Computed values

formula  space group  case  method  remark  result
TiSi2  Cmcm  free-standing 0.95 nm diameter [001] nanowire, 18 atoms per repeat, as Ti6Si12  PBEsol on rescaled r2SCAN geometries  its moments gain little, and may vanish with more k-points  highest atom-resolved magnetic moment 0.00 μB
surface reaction N$_2$H$_4$(ads) → 2 NH$_2$(ads) on Ru(10$\bar{1}$5) with 1.8 preadsorbed Cp ligands per nm²  -  lateral cell area: 1.69 nm²  optB88-vdW//rev-vdW-DF2  not checked against measurements  surface reaction energy ΔE, each adsorbate in its own cell -2.44 eV
wurtzite InN  -  C$_\text{In}$, charge state +1, C relaxed off-center  r2SCAN + T-matrix  not checked against measurements; the defect's scattering is probably a little low; a charged defect's resonance can depend on the cell's size  frequency of the lowest phonon-scattering resonance, sharp or broad, determined from scattering phase shifts 1.5 THz
breaking of the Si-O bond in SiF$_3$-OAl(OH)$_3$⁻ by OH⁻ in aqueous solution, with the anion as a cluster model of a silicate of Al  -  3 additional explicit H₂O, etchant at 1 mol L⁻¹, alternative pathway (associative) rather than the lowest found  ωB97M-V/SMD//B3LYP-D4  this method missed its lab check; continuum solvation is poor at so high a charge; the metal has fewer neighbors than in many solids, so may react far more easily than its film; the metal may hold too few waters; forms with a further bridge, which can be much lower, were left out  Gibbs energy of activation at 25 °C taken as the largest increase from the reactants or any preceding minimum 66.5 kJ/mol
gaseous disilazane  -  -  G0W0@ωB97X-D3(BJ)//ωB97X-D3(BJ)  -  BE of occupied level 7 (levels counted from the highest, degeneracies grouped) 15.5 eV; BE of occupied level 8 (levels counted from the highest, degeneracies grouped) 18.2 eV; BE of occupied level 9 (levels counted from the highest, degeneracies grouped) 18.6 eV
amorphous In-Ga-O with In:Ga = 2:1  -  In atom (bonded to 5 O; 3.02 Å from the defect) at two interstitial H from a split H2 (charge 0; as one H on metal and a hydroxyl; the metals nearest to either H are In at 1.7 Å, Ga at 2.5 Å, In at 2.7 Å, In at 2.8 Å and In at 3.0 Å)  HSE06 on r2SCAN geometries  such values missed their lab check, which had only other elements; a learned potential made the glass  quadrupole coupling constant C_Q of ¹¹⁵In 324 MHz
monoclinic ZrO2  P21/c  F on O's site next to Y on Zr's site, charge -1, spin 1/2, on the O site with 3 Zr at a mean 2.09 Å, about C1 symmetry, nucleus: Zr with 7 O at 2.06 to 2.25 Å, 3.4 Å from the atom with the most spin  PBEsol on HSE06 geometries  -  Voronoi spin population of the atom 0.044 electrons
zinc-blende AlP  F$\bar{4}$3m  vanadium atom occupying an aluminum lattice site  DD-RSH-CAM  this method missed its lab check on levels  zero-phonon line for hole capture in charge state -1 2.04 eV; reorganization energy for hole capture by the q = -1 defect 0.26 eV; mean energy of the phonons coupled to hole capture by a centre of charge -1 43 meV; lower bound on the Huang–Rhys factor S for hole capture in charge state -1 6.0; classical activation barrier to radiationless hole capture at a centre of charge -1 3.09 eV; peak emission energy E$_{em}$ for hole capture at charge -1 (if radiative) 1.78 eV
H-doped Σ7 (111) twist grain boundary in fcc Cu  -  interstitial occupancy, solute areal density of 2.58×10¹⁴ cm⁻²  LAK + Landauer transport  the same calculation in r2SCAN missed its lab check on pure metals' clean boundaries; the solute changed the boundary's structure; may not be converged  segregation-induced change in GB specific resistance 0.024 fΩ m²; ASR (area-specific resistance) 0.128 fΩ m²; electron reflection coefficient R (mean) 12.5 %; G/A (Landauer) 0.9755 ×10¹⁵ S/m²
β-Si$_3$N$_4$(0001) with 6.0 NH$_2$/nm² and 6.0 NH/nm²  -  band of the Si-N stretch of NH2 bonded to Si (one mode per cell) at the reacting site before the step N-MoCl4* + NH3 → N-MoCl3(NH2)* + HCl (earlier: MoCl5 binds at N-H and loses Cl as HCl; one surface proton had also moved), A$_{cell}$ = 1.5 nm²  r2SCAN+rVV10  such values missed their lab check in r2SCAN+rVV10  harmonic frequency 901 cm^-1; harmonic frequency of the deuterated isotopologue (D replacing H) 860 cm^-1
HfO$_2$  -  Hf PKA, monoclinic (baddeleyite), β = 99° with a < b < c, 7-coordinated by O, N = 192, T = 0 K, recoil direction d = [-0.66 0.46 -1], 10° from the direction to a bonded neighbour, 0.4 Å miss distance from the O atom 2.2 Å ahead  r2SCAN molecular dynamics  this method missed its lab check in oxides  threshold displacement energy for any permanent damage 59.0 eV; TDE for Frenkel pair production (PKA or any other atom) 59.0 eV
interstitial O in the near-interface region of the Al$_2$O$_3$/GaN(0001) system  -  3.8 Å into amorphous Al$_2$O$_3$ from interface 1 (Ga face, (0001), of GaN against Al$_2$O$_3$), bonded to 2 Al + 1 O at charge 0 and to 3 Al at charge -2  TASK  one site in one model; the same calculation in HSE06 missed its lab check  effective correlation energy U for defect charge q = -1 -0.48 eV
hydroxylated tetragonal SrTiO3(001), SrO-ended, with 3.3 OH that bridge two Sr and 3.3 lattice OH per nm²  -  etch step *Sr + *OH + HF(g) + HF(g) → *Sr-F + HF(g) + H2O(g) (HF turning OH into H2O, with a second HF as the proton's relay, with its F going to Sr), 1.21 nm² cell  HSE06-D3(BJ)//r2SCAN+rVV10  not checked against measurements; other bonds change too; the surface is metastable, as it has a lower form  ΔE$_r$ from isolated reactants to desorbed products 0.00 eV; energy of the adsorbed product state with respect to the separated reactants -2.82 eV
O-deficient orthorhombic Pca2_1 Hf$_{0.5}$Zr$_{0.5}$O$_2$ with uncompensated vacancies on 1.56% of the O sites  -  (001)-oriented film at 0% epitaxial strain, biaxial, one Hf$_{16}$Zr$_{16}$O$_{63}$ special quasirandom structure, uniform switching in which polar layers become spacers and vice versa  HSE06 on r2SCAN+rVV10 geometries  not checked against measurements  barrier height for polarization switching 60.4 meV per formula unit
hexagonal AlN  P6$_3$mc  decohesion at a (10$\bar{1}$0) layer of cadmium atoms substituting for aluminum, wurtzite, 1.62 Cd atoms/nm² (1 per 4 primitive surface cells), charge-neutral supercell, cleaved across an interlayer spacing of 1.79 Å, both faces terminated by Al and N  r2SCAN+rVV10 on r2SCAN geometries  not checked against measurements; may depend on the slab's thickness  relaxed ΔW$_{sep}$ per Cd atom (bulk-to-surface E$_{seg}$, negative if embrittling) -2.01 eV; relative change in relaxed W$_{sep}$ vs. the pure crystal -10.0 %; energy per unit cross-sectional area to cleave into two relaxed surfaces 4.72 J m-2
tetragonal HfAl$_3$  I4/mmm  unsupported (001) film with a thickness of 0.66 nm, made, D0₂₂ structure, 3 atomic layers, Al-terminated on both faces, 300 K, current along [110]  r²SCAN  not checked against measurements  ballistic conductance per unit width G/W 5.14 G₀/nm; ballistic conductance per unit cross-sectional area 0.600 ×10¹⁵ S/m²; Sharvin conductance per unit area relative to the bulk value 1.29; CRTA conductivity divided by the bulk value at identical τ 0.913
a-In–Ga–Zn–O with cation ratio In:Ga:Zn = 3:1:2  -  nearest metal to an H on metal at an O vacancy holding one H (charge +1)  r²SCAN  such values missed their lab check; a learned potential made the glass; some sites include a lasting rearrangement of the glass  mean absolute ⁶⁷Zn NQCC (C_Q) across 9 sites where that atom is Zn 18.5 MHz; smallest absolute ⁶⁷Zn NQCC (C_Q) of 9 sites with Zn in that position 7.1 MHz; maximum magnitude of the ⁶⁷Zn quadrupolar coupling constant C_Q over 9 sites where that atom is Zn 34.3 MHz; 1σ scatter of absolute ⁶⁷Zn C_Q values over 9 sites occupied by Zn 7.9 MHz
α-AlF$_3$(11$\bar{2}$0)  -  reaction Al(NMe2)2* + F* → Al vacancy + AlF(NMe2)2(g) at a top Al atom (originally bonded to 5 F), A = 1.39 nm² per surface cell  ωB97M-V//r2SCAN+rVV10  not checked against measurements; a state may be metastable  desorption energy (E$_{des}$) of the etch product 4.52 eV
CuAu-I ordered In$_{0.5}$Ga$_{0.5}$As  -  Si$_\text{In}$–H$_\text{i}$ complex, In and Ga in alternate (001) planes (the real alloy is mostly random), charge 0, Cs symmetry, local vibrational mode: the 2nd highest of 5, a bend or wag of H across its bond to Si  RPBE at r2SCAN's lattice  -  harmonic vibrational frequency (64-site supercell, single k-point) 872 cm^-1
aqueous cleavage of the Si-C bond of Si(OH)F2-CH2SiH3 (a cluster model of SiC or SiCO) by OH⁻ with N(CH3)4⁺  -  3 additional explicit water molecules, 1 M preassociated etchant, associative pathway  ωB97M-V/SMD//B3LYP-D4  this method missed its lab check  gas-phase electronic energy component of the Gibbs free energy of activation at 25 °C 149.6 kJ/mol; continuum solvation component of the Gibbs free energy barrier at 25 °C -9.0 kJ/mol; ZPE contribution to ΔG‡ at 25 °C -12.8 kJ/mol; thermal enthalpy term ΔH‡_therm of the Gibbs energy of activation at 25 °C 0.9 kJ/mol; entropic contribution (−TΔS‡) to the Gibbs free energy of activation at 25 °C -1.9 kJ/mol
isolated Al_ad on Au(111) (biaxial tension, ε = 3%)  -  -  transition-state theory on r2SCAN+rVV10  not checked against measurements; the adatom is metastable, as it's lower once it enters or rearranges the surface  single-path hopping rate in the most favorable direction at 25 °C 2.6e+10 s⁻¹; single-path hopping rate in the most favorable direction at 100 °C 7.7e+10 s⁻¹; single-path hopping rate in the most favorable direction at 250 °C 2.6e+11 s⁻¹
adsorbate-free Ir(111)  -  band of the symmetric Si-C stretch of CH3 bonded to Si (one mode per cell) at the reacting site after the step SiMe3* → SiMe2* + Me* (earlier: SiMe3(NMe2) dissociates at its bond to NMe2), A$_{cell}$ = 1.0 nm²  rev-vdW-DF2  not checked against measurements; the product may have lower forms  surface-normal component of the infrared intensity per cell 13 km/mol
corundum (Al$_2$O$_3$)  -  Ga$_\text{Al}$–Mg$_\text{Al}$ complex, charge -1, atom: Mg with 6 O at 1.94 to 2.09 Å, part of the defect  r²SCAN  -  ground-state Bader charge of Mg 1.67 e
diffusion of the pair of substitutional Mg and a vacancy on Cu sites along the (211) twin boundary in θ-CuAl2  -  -  r²SCAN  not checked against measurements; the defect's lowest form includes an antisite, and might come apart; a path might leave an antisite behind; a lower path may exist  energy barrier to migration along [01$\bar{1}$] 1.84 eV; in-plane migration barrier perpendicular to [01$\bar{1}$] 1.84 eV; migration barrier along the easiest direction, referenced to bulk 0.73 eV; migration barrier in the easiest direction minus the bulk's, plus the segregation energy -0.23 eV